Simulation summary

Formula & Space group & Functional & n & Optical anisotropy Δn & measured \\
\hline
hexagonal Y2O3 & P-3m1 & r2SCAN, of the electrons alone, at long wavelengths & 2.028 & 0.050 & Y2O3 (bixbyite, Ia-3): refractive index = 1.91 (at 589 nm) \\